Simulation summary

DFT (LDA) run on Ni₆InSn (P-6m2, hexagonal) finished: N(E) within ~0.4 eV of E_F = 1.117 states/eV per atom
rVV10 run on InGa₃S₄ (R3m, rhombohedral), neutral V_In, simulation box of 32 atoms finished: largest local magnetic moment (spin contribution) = 0.241 μ_B
BLYP run on Pb₈S₆SeTe (P2/m, monoclinic) finished: calculated width of the largest electronic gap close to E_F = 0.438 eV, calculated E_gap (HOMO-LUMO) = 0.438 eV
DFT-PBEsol run on Pd₂AuTe₆ (P-31m, trigonal) finished: formation enthalpy = -0.28 eV atom⁻¹